amorphous form of InGaZnO4, Ga atom (bonded to 4 O; 3.30 Å from the defect) at an O vacancy (charge +2; the missing O was bonded to 3 In and 1 Ga; nearest metals In at 2.1 Å, Ga at 2.3 Å, In at 2.5 Å, In at 3.0 Å and Ga at 3.3 Å) by LAK on r²SCAN geometries (remark: such values missed their lab check; a learned potential made the glass; includes a lasting rearrangement of the glass) -> NQCC C_Q for Ga-71 24.3 MHz
single Cu adatom on free-standing monolayer h-BN containing a B monovacancy with its 3 edge atoms substituted by O by HSE06+rVV10 on r²SCAN+rVV10 geometries (remark: not checked against measurements) -> barrier to cross the sheet from its landing position 2.54 eV
alpha-quartz silicon dioxide (space group P3_221, No. 154), sodium interstitial, charge 0, spin 1/2, about C1 symmetry, nucleus: O with 2 Si at 1.60 to 1.61 Å, 3.75 Å from the atom with the most spin by DFT-HSE06 (remark: this charge is never the stable one) -> ¹⁷O HFC principal value Aii (lowest in magnitude) -10.0 MHz, principal component of A(¹⁷O) with the second-largest magnitude -10.1 MHz, largest-magnitude principal value of the ¹⁷O hyperfine tensor -13.0 MHz, core contribution to the ¹⁷O Fermi contact term 0.41 MHz
wurtzite AlN (space group P63mc), C on N's site next to a vacancy of N, in the lowest form on its migration path by DFT-PBEsol (remark: a rival form or path lies close; not checked against measurements) -> relaxation volume of the defect with charge +2, electron chemical potential at the VBM 11.6 Å3, relaxation volume in charge state +2 with the Fermi level at the conduction band minimum 24.8 Å3
m-HfO2(-111) surface with mixed hydroxylation, 2.3 bridging and 2.3 terminal OH per nm², reaction O-MoF5* + H2O → O-MoF4(OH)* + HF (co-reactant's ligand exchange; following O-H* + MoF6 → O-MoF5* + HF; the grafted Mo is bonded to two O of the surface), 1.31 nm² supercell by r²SCAN+rVV10 (remark: the reference surface relaxed to a lower form) -> R(H-F) in the transition-state geometry, new bond 1.29 Å, R(Mo-O) in the transition-state geometry, new bond 2.14 Å, R(O-H) in the transition-state geometry, bond broken 1.08 Å, R(Mo-F) in the transition-state geometry, bond broken 2.59 Å, lower bound on ν‡ (imaginary mode, absolute value) 203 cm^-1
gas-phase dissociative ionization e⁻ + InMe(NH3) → InMe + NH3⁺ + 2 e⁻ by r²SCAN-D4//ωB97X-D3(BJ) (remark: not checked against measurements) -> thermochemical threshold Eth(0 K) 10.30 eV
β-Si3N4(0001) with 6.0 NH2 and 6.0 NH per nm², reaction N-SiH(NMe2)2* + H → N-SiH(NMe2)(NMeCH2)* + H2 (hydrogen abstraction by a radical; following N-H* + SiH(NMe2)3 → N-SiH(NMe2)2* + HNMe2; the grafted Si is bonded to one NH of the surface), 1.50 nm² cell by HSE06-D3(BJ)//r²SCAN+rVV10 (remark: not checked against measurements) -> adsorption energy prior to reaction, negative for binding 0.05 eV, overall reaction energy, from separated reactants to separated products -0.43 eV, ΔE_rxn from the separated reactants to the adsorbed products, prior to desorption -0.49 eV, energy required to desorb the gaseous product 0.05 eV
amorphous In-Ga-Zn oxide (In:Ga:Zn = 1:3:2), O atom (bonded to 2 In and 1 Ga; to 3 In and 1 Ga without the defect; 2.74 Å from the defect) at interstitial H (charge -1; as H on metal; nearest metals Zn at 1.9 Å, In at 1.9 Å, Ga at 2.6 Å, In at 2.8 Å and Zn at 2.8 Å) by HSE06 on r²SCAN geometries (remark: such values missed their lab check; a learned potential made the glass; usually not the lowest form at this charge; includes a lasting rearrangement of the glass) -> C_Q(¹⁷O) 4.19 MHz